Calculated properties

PbHg4Se2Te3 [C2/m]
functional: SevenNet-0 (machine-learned potential)
remark: without LO-TO splitting
top optical phonon: 127 cm⁻¹

TaCu2 [I4/mmm]
functional: SG4
remark: without LO-TO splitting
top optical phonon: 231 cm⁻¹

C34H42N6NiS4 [P-1], at 1 GPa
functional: rVV10
remark: doubtful: the cell isn't fully relaxed; without LO-TO splitting
top optical phonon: 3158 cm⁻¹

C10H8Br2Cl2N2Pt [P-1], under an applied pressure of 4 GPa
functional: HSE06+D3(BJ)
remark: without LO-TO splitting
top optical phonon: 3265 cm⁻¹

Ga4Al3NAs6 [R3m]
functional: SevenNet-l3i5+D3(BJ) (machine-learned potential)
remark: without LO-TO splitting
top optical phonon: 497 cm⁻¹

Y2TaAs3O [Immm]
functional: DFT-PBEsol
remark: without LO-TO splitting
top optical phonon: 536 cm⁻¹

Cd3Sn2S2Te3 [R3m]
functional: PET-OMat-S (machine-learned potential)
remark: without LO-TO splitting
top optical phonon: 175 cm⁻¹

Mg5TeSe4 [Immm]
functional: vdW-DF-cx
remark: without LO-TO splitting
top optical phonon: 293 cm⁻¹

ZnHg4Se2Te3 [C2/m]
functional: SevenNet-0 (machine-learned potential)
remark: without LO-TO splitting
top optical phonon: 151 cm⁻¹

KCdBiBr6 [P312]
functional: WC
remark: without LO-TO splitting
top optical phonon: 170 cm⁻¹

MgAl2ZrO6 [P-3m1]
functional: rigid-ion Morse (force field)
remark: without LO-TO splitting
top optical phonon: 931 cm⁻¹

SrCd2Bi2 [P-3m1]
functional: DFT (LDA)
remark: without LO-TO splitting
top optical phonon: 126 cm⁻¹

CaTiH5 [Imma]
functional: SevenNet-0 (machine-learned potential)
remark: doubtful: it relaxed to a cell whose proportions differ from the given one's by over 8%; without LO-TO splitting
top optical phonon: 1802 cm⁻¹

Ba2PbTiO6 [Fm-3m], +3% biaxial strain in the (001) plane, other dimensions held
functional: DFT-PBEsol
remark: without LO-TO splitting
top optical phonon: 666 cm⁻¹

NaLiNb2Te4 [P-3m1]
functional: PET-OMat-S (machine-learned potential)
remark: without LO-TO splitting
top optical phonon: 263 cm⁻¹

UNi2P2O10 [P-1]
functional: DFT-PBEsol
remark: without LO-TO splitting
top optical phonon: 1048 cm⁻¹